First-principles data

InGaZnO4 (amorphous, low density, 5.24 g/cm³), Zn atom (bonded to 4 O; 2.40 Å from the defect) at an O vacancy (charge +2; the missing O was bonded to 1 In, 1 Ga and 1 Zn; nearest metals In at 2.3 Å, Zn at 2.4 Å, Ga at 2.8 Å, In at 3.1 Å and Ga at 3.4 Å) | r²SCAN (remark: such values missed their lab check; a learned potential made the glass) | ⁶⁷Zn C_Q 40.1 MHz | quadrupolar asymmetry parameter ηQ 0.67
amorphous multicomponent oxide with In, Ga and Zn cations in a mole ratio of 1:1:2, Zn atom (bonded to 3 O; to 4 O without the defect; 1.65 Å from the defect) at an O vacancy (charge 0; the missing O was bonded to 1 Ga and 2 Zn; nearest metals Ga at 1.5 Å, Zn at 1.6 Å, Zn at 1.7 Å, Zn at 3.2 Å and Ga at 3.3 Å) | LAK on r2SCAN geometries (remark: such values missed their lab check; a learned potential made the glass) | ⁶⁷Zn C_Q 17.6 MHz